Calculated properties

| compound | symmetry | theory | E_f [eV atom⁻¹] |
|---|---|---|---|
| Nb3Ni4Ge4 | No. 71 | r2SCAN meta-GGA | -0.4 |
| Ba4Sn3MoO12 | I4/mmm | r2SCAN+U | -2.6 |
| AcFeTeO6 | P-31c | r2SCAN+U | -2.2 |
| Ca6Co(CN2)2N3 | No. 18 | r2SCAN meta-GGA | -1.0 |
| Na3AuIn2 | No. 227 | r2SCAN meta-GGA | -0.3 |
| Rb4LaCe3Se8 | No. 166 | r2SCAN+rVV10 | -2.0 |
| C18H13BrN2O2 | Pc | r2SCAN+rVV10 | -0.1 |
| ordered Ta0.25Nb0.75V2 | No. 156 | r2SCAN meta-GGA | -0.1 |